When VAlNaO<sub>4</sub> [Cmc2<sub>1</sub>] is calculated with DFT-PBEsol, the formation enthalpy is -2.48 eV/atom. We ran DFT-r2SCAN on CsMgTaO4 [P-1] and found that its formation enthalpy is -2.85 eV/atom. When AlCuSr<sub>2</sub>O<sub>4</sub> [P2<sub>1</sub>/m] is calculated with r2SCAN+rVV10, the formation enthalpy is -2.67 eV/atom. We ran DFT-r2SCAN on SrAg3(PO4)2 [C2/m] and found that its formation enthalpy is -1.85 eV/atom.